DFT results

HSE06 gives ferroelectric cesium dihydrogen arsenate an ε_inf of 2.35, a refractive index of 1.53, a Δn of 0.028, a sub-bandgap reflectance of 0.044 and an electronic dipole polarizability of 9.50 Å³ per formula unit. In experiments on CsH2AsO4 (I-42d), the refractive index is 1.532 (single crystal, along c).

PBEsol+U predicts that NbVO4 (space group I41md) has an ε_inf of 7.93, an ε_ion of 119, a refractive index of 2.82, a Δn of 0.089, a sub-bandgap reflectance of 0.226 and an electronic dipole polarizability of 11.0 Å³ per formula unit.

r²SCAN gives sinhalite (AlBMgO₄) an ε_inf of 2.82, an ε_ion of 5.08, a refractive index of 1.68, a Δn of 0.034, a sub-bandgap reflectance of 0.064 and an electronic dipole polarizability of 5.46 Å³ per formula unit. Measurements on AlBMgO4 (Pnma) find a refractive index of 1.69 (sinhalite, single crystal, at 589 nm, mean of the principal indices) and a size of the birefringence of 0.038 (sinhalite, single crystal, at 589 nm, natural crystal containing some iron).

HSE06 predicts that BiF₁₀Nb (space group P-1) has an ε_inf of 2.26, a refractive index of 1.50, a Δn of 0.021, a sub-bandgap reflectance of 0.041 and an electronic dipole polarizability of 12.5 Å³ per formula unit.

r2SCAN+U and HSE06 predicts that GdMn₃O₁₂V₄ (space group R-3) (remark: has imaginary modes) has an ε_inf of 7.25, a refractive index of 2.69, a Δn of 0.061, a sub-bandgap reflectance of 0.210, an electronic dipole polarizability of 33.3 Å³ per formula unit and a highest longitudinal-optic (LO) polar mode frequency of 619 cm⁻¹.

r²SCAN gives zinc hydrogen sulfate (space group P2₁/c) an ε_inf of 2.50, an ε_ion of 3.37, a refractive index of 1.58, a Δn of 0.060, a sub-bandgap reflectance of 0.051 and an electronic dipole polarizability of 11.5 Å³ per formula unit.

HSE06 predicts that CaZn3O4 (space group Cm) has an ε_inf of 3.59, a refractive index of 1.90, a Δn of 0.025, a sub-bandgap reflectance of 0.096 and an electronic dipole polarizability of 11.6 Å³ per formula unit.

r²SCAN predicts that F₇RhSr₂ (space group P2₁/c) has an ε_inf of 2.55, an ε_ion of 6.12, a refractive index of 1.60, a Δn of 0.027, a sub-bandgap reflectance of 0.053 and an electronic dipole polarizability of 11.3 Å³ per formula unit.

HSE06 predicts that LiNbO3-type FeO₃Sc has an ε_inf of 4.93, a refractive index of 2.22, a Δn of 0.066, a sub-bandgap reflectance of 0.144 and an electronic dipole polarizability of 7.37 Å³ per formula unit.

r²SCAN predicts that KO₁₂P₄Sm (space group C2/c) has an ε_inf of 2.59, a refractive index of 1.61, a Δn of 0.010, a sub-bandgap reflectance of 0.055, an electronic dipole polarizability of 19.9 Å³ per formula unit and a highest longitudinal-optic (LO) polar mode frequency of 1353 cm⁻¹.

HSE06 predicts that marcasite FeS2 (space group Pnnm) has an ε_inf of 10.4, a refractive index of 3.23, a Δn of 0.361, a sub-bandgap reflectance of 0.278 and an electronic dipole polarizability of 7.32 Å³ per formula unit. In the lab, FeS2 (Pa-3) shows an electronic permittivity of 21.32 (infrared reflectivity oscillator fit) and a refractive index of 3.07.

r²SCAN predicts that BiO₁₉Ta₇ (space group P6₃22) has an ε_inf of 5.45, an ε_ion of 49.6, a refractive index of 2.34, a Δn of 0.046, a sub-bandgap reflectance of 0.160 and an electronic dipole polarizability of 48.3 Å³ per formula unit.

r²SCAN predicts that BiLaO₆Sn (space group P-31c) has an ε_inf of 4.13, an ε_ion of 10.9, a refractive index of 2.03, a Δn of 0.133, a sub-bandgap reflectance of 0.116 and an electronic dipole polarizability of 16.5 Å³ per formula unit.

HSE06 gives S₂Sb (space group C2/m) an ε_inf of 10.0, a refractive index of 3.16, a Δn of 0.908, a sub-bandgap reflectance of 0.270 and an electronic dipole polarizability of 12.9 Å³ per formula unit.

HSE06 gives rhombohedral K2Sn2O3 (space group R-3m) an ε_inf of 4.38, a refractive index of 2.09, a Δn of 0.171, a sub-bandgap reflectance of 0.125 and an electronic dipole polarizability of 18.8 Å³ per formula unit.

r2SCAN+U and HSE06 predicts that Bi₂MgMnO₆ (space group R3) has an ε_inf of 6.03, an ε_ion of 33.9, a refractive index of 2.46, a Δn of 0.063, a sub-bandgap reflectance of 0.177 and an electronic dipole polarizability of 17.9 Å³ per formula unit.